First-principles data

Calculations on Y$_{6}$PdBi$_{2}$(10$\bar{1}$0) (P$\bar{6}$2m, No. 189) (film 21.7 angstroms in thickness) with PET-MAD-S 1.6 (machine-learned potential) yield a surface formation energy of 0.9 J/m².

Calculations on the (110) surface of Si2C (I41/amd) (4.6 Å film) with GGA-PBEsol (remark: doubtful: the reference from which the result counts may be unsound) yield a surface formation energy of 2.3 J/m².

Calculations on TiNb$_{2}$Si$_{6}$(001) (C222, No. 21) (film 13.1 angstroms in thickness) with HSE (remark: doubtful: it includes the strain energy of another functional's geometry) yield a surface formation energy of 2.6 J/m².

With PET-MAD-S 1.6+D3(BJ) (machine-learned potential), we obtain for a (11$\bar{2}$0) slab of barium metatantalate (BaTa$_{2}$O$_{6}$) (P$\bar{3}$1m, No. 162) (film 5.3 angstroms in thickness) a surface formation energy of 1.0 J/m².

With GGA-PBEsol, we obtain for Mg$_{3}$Ru(100) (I4/mmm, No. 139) (film 4.1 angstroms in thickness) a surface formation energy of 0.9 J/m².

With PET-MAD-S 1.6 (machine-learned potential), we obtain for Hf$_{3}$ZrC$_{2}$Sn$_{2}$(11$\bar{2}$0) (P3m1, No. 156) (film 6.6 angstroms in thickness) a surface formation energy of 2.2 J/m².

With HSE, we obtain for the (110) surface of Mg2CuAl (P4mm) (4.2 Å film) (remark: doubtful: it includes the strain energy of another functional's geometry) a surface formation energy of 0.9 J/m².

Calculations on RbAlS$_{2}$(110) (Ama2, No. 40) (film 13.1 angstroms in thickness) with N12 (remark: doubtful: it includes the strain energy of another functional's geometry) yield a surface formation energy of 0.5 J/m².